Computed values

crystal  space group  system  method  remark  result
MgGa2GeN4  Cmc2_1  temperature: 300  r2SCAN+rVV10  -  max. principal κL (300 K, BTE, r2SCAN) 99.73 W m⁻¹ K⁻¹; isotropic average of the lattice thermal conductivity tensor at 300 K without isotopic disorder (phonon Boltzmann equation, r2SCAN meta-GGA) 95.90 W m⁻¹ K⁻¹; 4-phonon to total scattering rate ratio for heat-carrying modes (phonon BTE, r2SCAN, 300 K) 2.5 %; phonon mean free path at which the normalized cumulative κL reaches 0.5 (BTE with r2SCAN, T = 300 K) 474.0 nm; a-axis lattice thermal conductivity at 300 K (r2SCAN, phonon BTE) 82.88 W m⁻¹ K⁻¹; κL along b at 300 K (r2SCAN, phonon BTE) 83.23 W m⁻¹ K⁻¹
ReOs2GaGe4  Pnn2  temperature: 300  Boltzmann equation in PET-MAD, on a structure that the potential relaxed and DFT didn't  -  proportion of heat-carrying phonon scattering due to 4-phonon interactions at 300 K (Peierls-Boltzmann equation, machine-learning force field) 10.7 %; phonon mean-free-path at a normalised accumulated thermal conductivity of 0.5 at 300 K (Peierls–Boltzmann equation, ML interatomic potential) 12.6 nm; κph,b (300 K, MLIP + BTE) 1.65 W m⁻¹ K⁻¹; c-axis κ_lat at 300 K from Boltzmann transport with a machine-learned force field 1.25 W m⁻¹ K⁻¹
ZrNb3Zn  P4mm  -  DFT-PBEsol  -  G 36 GPa; Young modulus 101 GPa
Nb19Ge5  P-3  (10-10) surface  DFT-r2SCAN  -  surface energy 2.11 J m-2
PbMo4Re2Se8  P-1  -  r2SCAN+rVV10  -  V/N 21.0 Å^3/atom
LiNb(BO3)2  R-3  -  r2SCANh  -  total (electronic + ionic) dielectric constant 21.7
HfOS  P2_13  temperature: 300, carriers: holes, doping: 19  r2SCAN's bands with HSE06's correction to the gap (with spin-orbit coupling)  -  theoretical SOC-corrected band gap 3.89 eV
BeNbTe  Cmcm  -  r2SCAN+rVV10  -  calculated density 6.74 g/cm3; formation energy with respect to competing phases 34 meV atom⁻¹; atomization energy per atom 4.79 eV atom⁻¹; total density of states (TDOS) at EF 0.55 per eV per atom
PrRu4B4  P4_2/n  -  DFT (LDA)  -  calculated density 8.94 g/cm3; formation energy with respect to competing phases 4 meV atom⁻¹; total density of states (TDOS) at EF 0.75 per eV per atom
Ag2Pd3O9  Immm  gap: HSE06, wavelength: 365, period: 100, width: 30, height: 150  r2SCAN, with independent particles  -  n_film(365 nm) 2.71; extinction coefficient k of the film at 365 nm 2.91
Ag2Cr3Hf4Si3O24  C2  -  DFT-r2SCAN  -  net magnetization 0.00 μB/atom
Ba2Ga2GeP2N8  Pmn21  -  DFT-HSE06  -  theoretical smallest direct band-gap energy Eg,dir 3.92 eV
YWB4  Pbam  -  r2SCAN+rVV10  -  electron effective mass in the lightest direction 0.41 mₑ; largest principal value of the conduction-band effective mass tensor 0.71 mₑ; splitting between the lowest and next conduction bands at the conduction band minimum 0.47 eV; smallest vertical gap to the next band up among states near the conduction band edge 0.11 eV; splitting between the spin-up and spin-down conduction band minima 0.00 eV; minimum eigenvalue of the hole effective-mass tensor 0.15 mₑ
MnV5O12  P2/c  -  r2SCAN+U, with HSE06's ε∞  -  total (electronic + ionic) dielectric constant 33.9
Al2Si7C7N2  Pmn21  -  DFT-r2SCAN  -  calculated density 3.23 g/cm3; formation energy with respect to competing phases 18 meV atom⁻¹; atomization energy per atom 6.29 eV atom⁻¹
MoOF2  Cmcm  temperature: 300  Boltzmann equation in r2SCAN+U+rVV10  without scattering by spins  Tr(κph)/3 at 300 K from the phonon Boltzmann equation at the r2SCAN+U level 6.75 W m⁻¹ K⁻¹; lattice thermal conductivity κl along the lowest-conductivity direction at 300 K, calculated using r²SCAN+U with a dispersion correction 1.94 W m⁻¹ K⁻¹; κ_lat anisotropy ratio (max/min) at 300 K from BTE calculations using r2SCAN with a Hubbard U correction 4.92
CsNaHg2F6  Pmc2_1  -  DFT-r2SCAN  -  theoretical band gap 1.88 eV
ScTaN2  P63/mmc  (20-21) surface  DFT-r2SCAN  -  surface energy 2.51 J m-2
SnGeSeS  Pmc2_1  (010) surface  r2SCAN+rVV10  -  surface energy 0.36 J m-2
double perovskite Sr2CoTeO6  -  -  r2SCAN+U  -  splitting between the lowest and next conduction bands at the conduction band minimum 0.82 eV; smallest energy separation to the next band among states near the valence band maximum 0.04 eV; minimum eigenvalue of the hole effective-mass tensor 2.65 mₑ; highest hole effective mass in any crystal direction 3.32 mₑ; magnitude of the exchange splitting of the valence band edge 0.00 eV; separation ΔE between the top valence band and the next lower band at the hole band edge 0.10 eV
Zn11SiSb10  P1  temperature: 600, bands: hse06, carriers: holes, doping: 19  strained cells' stresses (r2SCAN)  -  longitudinal elastic modulus (AMSET input) 105 GPa
YScTe2Se2  P-1  temperature: 300  Boltzmann equation in r2SCAN  -  Tr(κL)/3 at 300 K from DFT (r2SCAN) and the Boltzmann transport equation 1.30 W m⁻¹ K⁻¹; lattice thermal conductivity along the least conductive direction at 300 K (BTE, r2SCAN) 0.91 W m⁻¹ K⁻¹; highest-to-lowest directional ratio of lattice thermal conductivity κl at 300 K obtained by solving the BTE with r2SCAN force constants 1.72; r2SCAN Boltzmann-equation mean phonon linewidth relative to frequency at 300 K 3.09 %; proportion of κL due to wave-like phonon tunnelling at 300 K (Boltzmann equation, r2SCAN) 13.84 %
PbSb2B6N6Te  P3  -  rev-vdW-DF2  -  net magnetization 0.00 μB/atom
Ba2AlNbO6  Fm-3m  temperature: 600, mass of: Ba, mass: 87.6  Boltzmann equation in r2SCAN, with Ba's mass set to 87.6  -  relative coherence contribution to the lattice thermal conductivity at 600 K (BTE, r2SCAN, one element's mass changed) 16.00 %; relative weight of four-phonon processes in the scattering of heat-conducting phonons at 600 K after changing the mass of one atomic species (r2SCAN Boltzmann transport) 9.0 %; phonon MFP at 50% κL accumulation at 600 K from the r2SCAN BTE with the atomic mass of one element modified 12.0 nm; r2SCAN phonon thermal conductivity in the a direction at 600 K from Boltzmann transport theory with one element's mass artificially altered 4.35 W m⁻¹ K⁻¹; κl,b (600 K, BTE, r2SCAN, mass substitution on one element) 4.35 W m⁻¹ K⁻¹; κL along c at 600 K (r2SCAN BTE, mass of one atomic species changed) 4.35 W m⁻¹ K⁻¹